First-principles data

The (11-20) surface of Ti2Co3Al3 in R3m (5.5 Å film) was studied in GGA-PBEsol, where its E_surf equals 1.6 J/m2.

Within GGA-PBE, CoWP (001) in #62 (d_slab = 10.0 Å) (remark: doubtful: it includes the strain energy of another functional's geometry) is found to have an E_surf of 2.4 J/m2.

Within GGA-PBEsol, Ir3Ni2 (100) in #12 (d_slab = 3.8 Å) is found to have an E_surf of 3.0 J/m2.

Within MACE-MPA-0+D3(BJ) (machine-learned potential), ZnZrO3 (11-20) in #161 (d_slab = 7.9 Å) is found to have an E_surf of 1.3 J/m2.

Within r²SCAN, wurtzite AlSb (11-20) (d_slab = 13.0 Å) is found to have an E_surf of 0.6 J/m2.

SnSi3CGe3 (010) in #8 (d_slab = 3.8 Å) was studied in PET-MAD-S 1.6 (machine-learned potential), where its E_surf equals 1.0 J/m2.

HfSn (11-20) in #166 (d_slab = 6.4 Å) was studied in PET-MAD-S 1.6 (machine-learned potential), where its E_surf equals 1.3 J/m2.

CsLi2Cl3 (110) in #63 (d_slab = 21.9 Å) was studied in MS2 (remark: doubtful: it includes the strain energy of another functional's geometry), where its E_surf equals 0.1 J/m2.